* PtSnTe (space group Pca21): r2SCAN mass density 10.45 g/cm3, ΔE vs. competing phases -93 meV per atom, E_coh per atom 4.30 eV per atom
* Hf6NiSn2 (space group P-62m): r2SCAN mass density 12.23 g/cm3, ΔE vs. competing phases -44 meV per atom, E_coh per atom 5.90 eV per atom, total density of states (TDOS) at E_F 0.63 per eV per atom